Computed values

HSE06 hybrid DFT predicts that a Mn dopant on a Ta site (14-fold site) in Ta₃W₂Mo₄ (P3̄m1) (1 in 12) has a near-Fermi-level density of states (DOS, window half-width ≈ 0.4 eV) of 0.374 states/eV per atom. DFT-LDA gives CoSbO4 (C2/c) (remark: doubtful: it includes the strain energy of another functional's geometry) an E_form of -1.2 eV/atom. DFT-LDA gives Al₅N₄As (Cm) a near-Fermi-level density of states (DOS, window half-width ≈ 0.4 eV) of 0.092 states/eV per atom. RS-DDH predicts that Cs₂Li₃GaO₄ (Ibam) has a calculated maximum gap around the Fermi energy of 6.731 eV and a calculated energy gap between occupied and unoccupied states of 6.731 eV.